Ga on Hf's site near the interface of amorphous HfO2 on amorphous InGa3Zn2O8, 6.1 Å into the amorphous HfO2 from interface 1, at a site bonded to 7 O / HSE06 (remark: one site in one model) / net spin moment (charge state +2): 1 μB / length of the Ga atom's shortest bond, to O (charge state +2): 1.884 Å / intrinsic atomic orbital (IAO) charge of the Ga atom (charge state +2): 1.08 e / largest Hirshfeld spin of one atom, on O (charge state +2): 0.63 μB